Al2CuPt (P2/m, no. 10) was studied in EAM (force field) (remark: doubtful: it relaxed to a cell whose proportions differ from the given one's by over 8%), where its lowest Γ-point phonon frequency excluding acoustic modes (imaginary reported as negative) equals 97.05 cm-1.
Within MACE-MPA-0 (machine-learned potential), LiZn3SbO6 (R-3c) is found to have a lowest Γ-point phonon frequency excluding acoustic modes (imaginary reported as negative) of 59.31 cm-1.
ZrSi7C8 (P3m1) was studied in GFN1-xTB (tight binding), where its lowest Γ-point phonon frequency excluding acoustic modes (imaginary reported as negative) equals 26.85 cm-1.
NiCo2RuSi8 (Pmmm, no. 47) was studied in PET-OMat-S (machine-learned potential), where its lowest Γ-point phonon frequency excluding acoustic modes (imaginary reported as negative) equals 106.0 cm-1.